Q: What does r2SCAN meta-GGA give for an In atom (neighbours O at 2.15, 2.19, 2.20, 2.24 and 2.28 Å; H at 1.91 Å; nearest metal Zn at 3.14 Å; 1.91 Å from the defect) at an O vacancy holding two H (charge +2; as one H on metal and a hydroxyl; the missing O was bonded to 3 In; nearest metals In at 1.9 Å, In at 2.3 Å, In at 2.7 Å, Zn at 3.3 Å and Zn at 3.4 Å) in amorphous In-Zn oxide (In:Zn = 1:1) (remark: such values missed their lab check, which had only other elements; a learned potential made the glass; includes a lasting rearrangement of the glass; the sign means little, as η is near 1)?
A: The quadrupole coupling constant C_Q of ¹¹⁵In is -131 MHz and the EFG asymmetry parameter η is 0.98.

Q: What does r2SCAN meta-GGA give for an In atom (bonded to 6 O; 3.64 Å from the defect) at interstitial H (charge +1; as a hydroxyl; nearest metals Ga at 2.4 Å, In at 2.6 Å, In at 2.8 Å, In at 2.9 Å and Zn at 3.2 Å) in amorphous In-Ga-Zn oxide (In:Ga:Zn = 10:1:1) (remark: such values missed their lab check, which had only other elements; a learned potential made the glass; includes a lasting rearrangement of the glass)?
A: The quadrupole coupling constant C_Q of ¹¹⁵In is -133 MHz and the EFG asymmetry parameter η is 0.47.